Simulation summary

N(CH₃)₂ loss from MoO(N(CH₃)₂)* to give MoO* + N(CH₃)₂* on molybdenum (111)
functional: rev-vdW-DF2
remark: this method puts whole depositions too far uphill
reaction energy relative to isolated adsorbed species, without coadsorbate interactions: 0.31 eV

elementary step C₂H₂* + O* → CHC* + OH* on Ru(101̄1)
functional: rev-vdW-DF2
remark: not checked against measurements
reaction energy relative to isolated adsorbed species, without coadsorbate interactions: 0.33 eV

amorphous Si3N4 with 4.3 NH2 and 4.3 NH per nm², reaction N-H* + Hf(NO3)4 → N-Hf(NO3)3* + HNO3, 1.16 nm² cell
functional: HSE06-D3(BJ)//r2SCAN+rVV10
remark: not checked against measurements; its edge-sharing tetrahedra may be unusually reactive; one patch of a glass that a learned potential made; the slab has a lower form
reaction energy with the products still adsorbed, referenced to the separated reactants: -0.88 eV
reaction energy from the separated reactants to the separated products: -0.47 eV
desorption energy E_des of the gas-phase product: 0.42 eV

amorphous SiO₂ with 4.1 OH/nm², reaction BuCCH → C6H9* + H* (by C-H scission, opening one of the surface's Si-O bonds; BuCCH = 1-hexyne), 1.45 nm² supercell
functional: ωB97M-V//r2SCAN+rVV10
remark: not checked against measurements; one patch of a glass that a learned potential made; the slab has a lower form
energy of the adsorbed products relative to the separated reactants, with surface annealing: -0.33 eV

bare amorphous HfO₂ substrate, reaction HfCl4 → HfCl3* + Cl* at a full inhibitor layer of (dimethylamino)trimethylsilane (bound by SiMe3(NMe2) → SiC3H9* + C2H6N*; 0.8 per nm²), 1.19 nm² supercell
functional: HSE06-D3(BJ)//r2SCAN+rVV10
remark: not checked against measurements; one patch of a glass that a learned potential made
reaction energy with the products still adsorbed, referenced to the separated reactants: -3.71 eV

*CH₂C(O)CHC(O)O → *CH₂C(O)CHCO + *O over Cu(111)
functional: rev-vdW-DF2
remark: not checked against measurements
reaction energy relative to isolated adsorbed species, without coadsorbate interactions: 1.04 eV

amorphous Al₂O₃ with 7.2 OH/nm², reaction [C6H4N3]* + MoCl5 → Cl* + [C6H4N3]MoCl4 at a full inhibitor layer of benzotriazole (bound by benzotriazole + OH* → C6H4N3* + H2O; 3.6 per nm²), 1.11 nm² supercell
functional: HSE06-D3(BJ)//r2SCAN+rVV10
remark: not checked against measurements; one patch of a glass that a learned potential made; the slab has a lower form
reaction energy from the separated reactants to the separated products: 0.68 eV

Si(001) surface with a 2×1 surface unit cell and H termination, reaction Cl(g) + H* → HCl(g) (abstraction by a radical) at a surface Ge atom next to Si, 2.36 nm² surface cell
functional: HSE06-D3(BJ)//r2SCAN+rVV10 with a ωB97M-V cluster correction
remark: not checked against measurements
reaction energy from separated reactants to separated products: -1.35 eV
E(adsorbed products) − E(separated reactants), before desorption: -1.55 eV
desorption energy E_des (gaseous product): 0.19 eV

transfer of one H atom from adsorbed cyclo[CH₂CHCHCHCHCH] to the Rh(111) surface to leave adsorbed C₆H₆
functional: r2SCAN+rVV10//rev-vdW-DF2
remark: not checked against measurements; the slab's lower magnetic state isn't used
reaction energy relative to isolated adsorbed species, without coadsorbate interactions: -0.66 eV

dissociation of adsorbed CHCCH into adsorbed CHC and CH on the Al-terminated RuAl(100) surface
functional: RPBE//rev-vdW-DF2
remark: not checked against measurements
reaction energy relative to isolated adsorbed species, without coadsorbate interactions: 1.13 eV

reaction OH* → H* + O* on Mo/N-terminated β-Mo2N(001)
functional: r2SCAN+rVV10//rev-vdW-DF2
remark: not checked against measurements
reaction energy relative to isolated adsorbed species, without coadsorbate interactions: -0.30 eV

Si₀.₅Ge₀.₅(100)(2×1) with one F per dimer atom, etch step (*Ge)SiF3 + *Ge-F → *Ge + *Ge + SiF4(g) (SiF4 leaving, with a neighbour's F; once the site has reacted with 2 F2), initial bond lengths at one Si site: Si–F 1.56, 1.59, 1.59 Å, Si–Ge 2.36 Å, cell area 1.22 nm²
functional: HSE06-D3(BJ)//r2SCAN+rVV10 with a ωB97M-V cluster correction
remark: not checked against measurements; one random arrangement of the alloy
reaction energy with the products still adsorbed: -0.47 eV

clean W(110), reaction SiH(NMe2)3 → Si(NMe2)3* + H* (SiH(NMe2)3 = tris(dimethylamino)silane) at a full inhibitor layer of (dimethylamino)trimethylsilane (bound by SiMe3(NMe2) → SiC5H14N* + ½ H2; 2.0 per nm²), 1.48 nm² supercell
functional: rev-vdW-DF2//r2SCAN+rVV10
remark: not checked against measurements; a product has no bond to the surface, and might desorb; other bonds change too
reaction energy with the products still adsorbed, referenced to the separated reactants: -1.99 eV

cleavage of fluorine from surface-bound AlHF, with AlH and F both staying adsorbed, on Al₃Ti(110) terminated by aluminum
functional: r2SCAN+rVV10//rev-vdW-DF2
remark: this method puts whole depositions too far uphill
reaction energy relative to isolated adsorbed species, without coadsorbate interactions: 0.46 eV

the reaction CHCN* → CH* + CN* on N/Ti-terminated TiN(100)
functional: RPBE//rev-vdW-DF2
remark: not checked against measurements
reaction energy relative to isolated adsorbed species, without coadsorbate interactions: 1.30 eV

CHCHCHCHCCCHCH* → CHCHCCCHCH* + C₂H₂* reaction on silicon-terminated IrSi(011) (axes b < a < c)
functional: optB88-vdW//rev-vdW-DF2
remark: not checked against measurements
reaction energy relative to isolated adsorbed species, without coadsorbate interactions: -0.15 eV

Cl/Si(100)-(2×1) with Cl-Si-Si-Cl dimers, etch step (*Si)2(*SiCl)Si• + FNO(g) → (*Si)2(*SiCl)SiF + NO(g) (the dangling bond taking F from FNO), 1.18 nm² surface cell
functional: r2SCAN+rVV10
remark: not checked against measurements
reaction energy from separated reactants to separated products: -2.83 eV
reaction energy ΔEr (free reactants to adsorbed products, desorption excluded): -2.94 eV
desorption energy E_des of the volatile product: 0.11 eV

hydrogenated amorphous silicon nitride (a-SiN:H, 20 at.% H, Si₄₄N₆₂H₂₆ supercell), reaction Si-N + H2O → Si-OH + H-N of one molecule with one Si-N bond, single typical site: bond length 1.76 Å, Si under attack with 4 N neighbors, departing N with 3 Si neighbors and angles to the bond of 120° and 122°
functional: r2SCAN on r2SCAN+rVV10 geometries
remark: the same calculation in r2SCAN+rVV10 missed its lab check on reaction energies; the glass is a bond-switching model; other bonds change too; the attacked bond doesn't fully break
energy of the product minus that of the free molecule plus the empty glass: 1.58 eV

splitting of CH₃C(CH)O* into co-products CH₃CO* and CH* on the (111) face of iridium
functional: optB88-vdW//rev-vdW-DF2
remark: not checked against measurements
reaction energy relative to isolated adsorbed species, without coadsorbate interactions: -0.45 eV

the reaction ZnCl2* → ZnCl* + Cl* on Co(0001)
functional: optB88-vdW//rev-vdW-DF2
remark: this method puts whole depositions too far uphill
reaction energy relative to isolated adsorbed species, without coadsorbate interactions: -0.61 eV

otherwise clean Ge(001)-2×1 at ε∥ = −3.0%, reaction BH2* → BH* + H* (decomposition of an adsorbed fragment; the group's H moves to a surface Ge atom that is two bonds from its site, and its B atom bonds to a surface Ge atom that is bonded to its site) at the two atoms of one dimer (Ge-BH2 and Ge-H), 2.41 nm² surface cell
functional: HSE06-D3(BJ)//r2SCAN+rVV10
remark: not checked against measurements; the surface rearranged as it relaxed
ΔrE: 0.65 eV

elementary step *H₂O + *O → 2 *OH on the Si-terminated (101̄2) surface of NbSi₂
functional: optB88-vdW//rev-vdW-DF2
remark: not checked against measurements; the surface itself rearranges
reaction energy relative to isolated adsorbed species, without coadsorbate interactions: -0.50 eV

dissociation of CCHCHCHC* into CHCHCHC* and C* on Si-terminated C49 TiSi₂(021) (lattice parameters a < c < b)
functional: RPBE//rev-vdW-DF2
remark: not checked against measurements
reaction energy relative to isolated adsorbed species, without coadsorbate interactions: 0.06 eV

dissociation step *CCCC → *CCC + *C on the (111) facet of NiSi terminated by both Ni and Si
functional: rev-vdW-DF2
remark: not checked against measurements; the surface itself rearranges
reaction energy relative to isolated adsorbed species, without coadsorbate interactions: -0.06 eV

dissociation step *Al(C₂H₅)₂ → *Al(C₂H₅) + *C₂H₅ on the (111) facet of Al₃Sc terminated by both Al and Sc
functional: rev-vdW-DF2
remark: this method puts whole depositions too far uphill
reaction energy relative to isolated adsorbed species, without coadsorbate interactions: 0.02 eV

amorphous InGaZnO₄ with 6.9 OH/nm², reaction O-H* + Hf(NMe2)4 → O-Hf(NMe2)3* + HNMe2 (Hf(NMe2)4 = tetrakis(dimethylamido)hafnium), 1.16 nm² supercell
functional: HSE06-D3(BJ)//r2SCAN+rVV10
remark: not checked against measurements; one patch of a glass that a learned potential made; the slab has a lower form
reaction energy with the products still adsorbed, referenced to the separated reactants: -2.88 eV
reaction energy from the separated reactants to the separated products: -2.06 eV
ΔEr for non-interacting reactants going to non-interacting products, with the surface annealed: -2.15 eV
desorption energy E_des of the gas-phase product: 0.82 eV

amorphous TiO₂ with 4.1 OH/nm², reaction HfCp2Cl2 → Hf(C5H5)2Cl* + Cl* (HfCp2Cl2 = dichlorobis(cyclopentadienyl)hafnium), 1.46 nm² supercell
functional: r2SCAN+rVV10
remark: not checked against measurements; one patch of a glass that a learned potential made
energy of the adsorbed products relative to the separated reactants, with surface annealing: -1.46 eV